crystal	symmetry	system	method	remark	formation energy [eV per atom]	expt.
HgTiPt6	#123	-	DFT-r2SCAN	-	-0.52	-
Ca2ScAgTe4	P2/m	-	DFT-PBEsol	-	-1.13	-
Pb3CdS4	Pmm2	-	MS0	doubtful: it includes the strain energy of another functional's geometry	-0.48	-
SrAg2GeS2Se2	#18	-	DFT-PBEsol	-	-0.70	-
Pd2Cu3Au3	#10	-	vdW-DF-cx	doubtful: it includes the strain energy of another functional's geometry	-0.02	-
YAl2Ga6	#191	-	r2SCAN-L	-	-0.04	-
BaNa2GeSSe3	#36	-	DFT-HSE06	-	-1.26	-
BaSr3O4	#221	-	DFT-PBEsol	-	-2.72	-
CsRbHgTe	P4222	-	DFT-r2SCAN	-	-0.92	-
Mo4GeC2P	#187	-	SCAN	doubtful: it includes the strain energy of another functional's geometry	-0.11	-
TaAg4	#12	-	r2SCAN-L	doubtful: it includes the strain energy of another functional's geometry	0.43	-
WCr3P6Sb2	Cm	-	SevenNet-l3i5 (machine-learned potential)	-	-0.19	-
Ti2CoAl5	#12	-	PET-OMat-S (machine-learned potential)	-	-0.26	-
Rh2AuGe	#225	-	SevenNet-0 (machine-learned potential)	-	-0.18	-
Sc2O3	Pbcn	-	DFT-PBEsol	-	-3.57	Sc2O3 (Ia-3): formation enthalpy -1906.7 kJ/mol (298 K)
SrNiSO6	#149	-	DFT-r2SCAN	-	-1.61	-
Pd2AuTe6	#163	-	SevenNet-l3i5 (machine-learned potential)	-	-0.26	-
Ga4AlN2As3	#160	-	AM05	doubtful: it includes the strain energy of another functional's geometry	-0.16	-
C12H8AgN5Se3	#5	-	HSE06+D3(BJ)	doubtful: it includes the strain energy of another functional's geometry	0.20	-
CsRbNiH4	I-4m2	-	DFT-HSE06	-	-0.26	-
Sn3Ge3SeS3Te2	#1	P1 order with 50% unlike pairs	DFT (LDA)	doubtful: it includes the strain energy of another functional's geometry	-0.32	-
ZnN6	#14	-	PET-OMat-S+D3(BJ) (machine-learned potential)	-	0.25	ZnN6 (phase not stated): formation enthalpy 52 kcal/mol (298.15 K)
HfNi6As	#123	-	DFT-PBEsol	-	-0.38	-
InFeTa2O8	#8	-	DFT-r2SCAN	-	-2.53	-
Ta5Ag3	#35	-	DFT-r2SCAN	-	0.18	-
Ni2Cu4In7Sn	#6	-	DFT-r2SCAN	-	-0.02	-
CdTeO4	#31	-	DFT-r2SCAN	doubtful: it includes the strain energy of another functional's geometry	-1.05	-
ScTaZn4	#186	-	DFT-r2SCAN	-	-0.14	-
Ba6SSe3Te2	#12	-	DFT-PBEsol	-	-1.94	-
Fe2Se3	#148	-	DFT-PBEsol	-	-0.29	-
Ti4CdC3	#194	-	PET-OMAD-S (machine-learned potential)	-	-0.79	-
Ag2ZnGeSe2Te2	#1	-	DFT-PBEsol	-	-0.12	-